Calculated properties

Calculations on Ga₃InSb₄ (Pmm2, no. 25) (sheared by +3.6% between the [001] and [100] axes) with PET-OMAD-S (machine-learned potential) yield an energy relative to the unstrained cell of 3.878 meV/atom and a shear stress of 1.141 GPa.
Calculations on TiSiO4 (C2) (+2% biaxial strain in the (010) plane, other dimensions held) with PBEsol yield an energy relative to the unstrained cell of 1.879 meV/atom and a mean in-plane stress, positive in tension of 1.203 GPa.
Calculations on HfZrC2 (R-3m) (+4.5% shear strain between [1-100] and [0001]) with PET-OMAD-S (machine-learned potential) yield an energy relative to the unstrained cell of 14.30 meV/atom and a shear stress of 8.437 GPa.
With PBEsol, we obtain for GeSn₂Te₃ (P3̄m1, no. 164) ((112̄0) biaxial strain, ε = -2%) (remark: doubtful) an energy relative to the unstrained cell of 6.925 meV/atom.
With r2SCAN, we obtain for monoclinic ZrO2 (P21/c) (-1% uniaxial strain along [010]) (remark: doubtful: it includes the strain energy of another functional's geometry) an energy relative to the unstrained cell of 1.353 meV/atom.
Calculations on Pb₄S₅Sb₂Te₂ (R3̄m, no. 166) (-2.4% uniaxial strain parallel to [11̄00]) with rev-vdW-DF2 yield an energy relative to the unstrained cell of 3.106 meV/atom and a uniaxial stress, positive in tension of -1.459 GPa.
Calculations on LaTaO₄ (lanthanum orthotantalate) (Cmc2₁, no. 36) (sheared by +3.6% between the [100] and [010] axes) with PBE yield an energy relative to the unstrained cell of 2.891 meV/atom and a shear stress of 1.839 GPa.
With PET-OMat-S (machine-learned potential), we obtain for NiB (P63/mmc) (+2% biaxial strain in the (0001) plane) an energy relative to the unstrained cell of 7.357 meV/atom and a mean in-plane stress, positive in tension of 6.600 GPa.
Calculations on Ge6SSe2Te3 (C2) (-1% biaxial strain in the (001) plane) with PBE yield an energy relative to the unstrained cell of 1.155 meV/atom and a mean in-plane stress, positive in tension of -0.626 GPa.
With PET-MAD-S 1.6 (machine-learned potential), we obtain for CdTe₂Zn (Pmm2, no. 25) ((001) biaxial strain, ε = +1.5%) an energy relative to the unstrained cell of 2.196 meV/atom and a mean in-plane stress, positive in tension of 0.715 GPa.
With LDA, we obtain for PbZrO₃ (lead zirconium oxide) (P4mm, no. 99) ((001) biaxial strain, ε = -2.25%) an energy relative to the unstrained cell of 10.20 meV/atom and a mean in-plane stress, positive in tension of -5.080 GPa.
Calculations on MoO₆W (P4mm, no. 99) ((001) biaxial strain, ε = -1.6%) with SevenNet-0 (machine-learned potential) yield an energy relative to the unstrained cell of 9.603 meV/atom and a mean in-plane stress, positive in tension of -6.440 GPa.